Calculated properties

Task: estimate the r2SCAN+rVV10 result for a surface Si atom (bonded to 4 Ni and Si, and to Cl of the adsorbate; 0.2 Å above the adsorbate-free surface's top heavy atom) beside reacted SiCl2 (split into ClSi (on Ni and Si) and Cl (on Si)) on bare NiSi(010), in the setting Pnma, whose b is the shortest axis (coverage 0.89 per nm²) (remark: the thin slab distorts; the surface is metastable, as it has a lower form; other products may be lower).
Answer: length of the shortest silicon–nickel bond 2.24 Å, max. Si-Ni bond distance 2.49 Å, bond distance R(Si–Si) 2.51 Å and Si–Cl bond length to the adsorbate 2.09 Å